{"formula": "TlNdS2", "sg": "R-3m", "xc": "PBEsol", "total magnetic moment per atom [Bohr magnetons per atom]": 0.75}
{"formula": "Sc3AsSe", "sg": "P21/m", "xc": "HSE06", "density of states N(E) averaged over approximately EF ± 0.4 eV [states/eV per atom]": 0.461}
{"formula": "Sr2Zn4GeSi3", "sg": "P-4m2", "case": "In substituting for Si (4-fold site), 1 in 12", "xc": "r2SCAN", "substitution energy E_sub [eV]": -0.17}
{"formula": "CuNi2Ta", "sg": "Pmmn", "xc": "vdW-DF3-opt2", "density of states N(E) averaged over approximately EF ± 0.4 eV [states/eV per atom]": 0.576}
{"formula": "Ba2SrAg", "sg": "Pnma", "case": "(100) surface, 8.5 Å film", "xc": "LDA", "density of states N(E) averaged over approximately EF ± 0.2 eV [states/eV per atom]": 1.269}
{"formula": "MnP-type FeAs", "sg": "Pnma", "case": "(001) surface, 8.9 Å film", "xc": "PBEsol", "remark": "not the ground state; doubtful", "workfunction [eV]": 4.88}
{"formula": "Au5Ta", "sg": "P4/mmm", "case": "(110) slab, slab thickness = 8.2 Å", "xc": "HSE06", "density of states N(E) averaged over approximately EF ± 0.2 eV [states/eV per atom]": 0.426}
{"formula": "Cu4Sc3Si2", "sg": "P-62m", "case": "(10-10) slab, slab thickness = 11.0 Å", "xc": "WC", "density of states N(E) averaged over approximately EF ± 0.2 eV [states/eV per atom]": 0.611}
{"formula": "Nb2SrKO6", "sg": "Cmmm", "case": "boron-for-oxygen substitution (BO) (site 2 of 2), 1/18 substitution", "xc": "PBEsol+DMFT", "largest local d moment surviving at long times in the paramagnet [Bohr magnetons]": 0.131, "maximum equal-time d-shell moment [Bohr magnetons]": 1.506}
{"formula": "PbY2Te4", "sg": "C2/m", "case": "(001) slab, slab thickness = 20.4 Å", "xc": "HSE06", "calculated E_gap [eV]": 0.97}
{"formula": "VWS2Se2", "sg": "P1", "case": "neutral vanadium monovacancy (v_V) (next to 1 S and 5 Se), 24-atom supercell", "xc": "PBEsol+DMFT", "largest local d moment surviving at long times in the paramagnet [Bohr magnetons]": 0.284, "maximum equal-time d-shell moment [Bohr magnetons]": 1.823}
{"formula": "RhLaP", "sg": "P63/mmc", "xc": "HSE06", "remark": "doubtful: it includes the strain energy of another functional's geometry", "formation enthalpy [eV per atom]": -1.45}